{"formula": "polar o-HfO2 (100) (bulk Pmn2_1, free-standing slab, 8 cation layers)", "case": "orientation given in the axes of a 3.4 × 5.1 × 3.8 Å cell, both faces clean", "xc": "r2SCAN+rVV10", "remark": "not checked against measurements", "out-of-plane distance between metal-ion layers 1 and 2, numbered from each free surface and averaged over the two [Å]": 1.338, "out-of-plane distance between metal-ion layers 2 and 3, numbered from each free surface and averaged over the two [Å]": 1.938, "out-of-plane distance between metal-ion layers 3 and 4, numbered from each free surface and averaged over the two [Å]": 1.567, "out-of-plane distance between metal-ion layers 4 and 5, numbered from each free surface and averaged over the two [Å]": 1.816}
{"formula": "a free-standing (111) film of 3 cation layers cut from cubic P-43m ZrO2", "case": "bare, held to its symmetry", "xc": "r2SCAN+rVV10", "remark": "not checked against measurements; keeps its phase only while its symmetry is held", "out-of-plane distance between metal-ion layers 1 and 2, numbered from the termination with the higher vacuum level [Å]": 2.900, "out-of-plane distance between metal-ion layers 2 and 3, numbered from the termination with the higher vacuum level [Å]": 2.902}
{"formula": "unsupported (101) nanosheet comprising 5 cationic layers of t-Hf0.5Zr0.5O2 (P42/nmc)", "case": "indexed using lattice parameters 3.6, 3.6 and 5.2 Å, alternating planes of hafnium and zirconium, uptake of 3 HCl per 45 Å² cell on each face", "xc": "r2SCAN+rVV10", "remark": "not checked against measurements; it may have no barrier to the lower form; sensitive to the arrangement of H; only metastable", "out-of-plane distance between metal-ion layers 1 and 2, numbered from the termination with the higher vacuum level [Å]": 3.042, "out-of-plane distance between metal-ion layers 2 and 3, numbered from the termination with the higher vacuum level [Å]": 2.982, "out-of-plane distance between metal-ion layers 3 and 4, numbered from the termination with the higher vacuum level [Å]": 2.991, "out-of-plane distance between metal-ion layers 4 and 5, numbered from the termination with the higher vacuum level [Å]": 3.028}